Computed values

## Li₅Pt₃Sb₃ (space group R3m, no. 160)
r²SCAN, from the optical spectrum results
Drude plasma frequency: 5.10 eV

## LiHgZn (space group Pnma)
r²SCAN, from the optical spectrum results
Drude plasma frequency: 6.02 eV

## MgRh₆P₄ (space group P6̄m2, no. 187)
r²SCAN+rVV10, from the optical spectrum results
Drude plasma frequency: 2.70 eV

## bismuth antimonide (space group Fm3̄m, no. 225)
r²SCAN+rVV10, from the optical spectrum results
Drude plasma frequency: 5.61 eV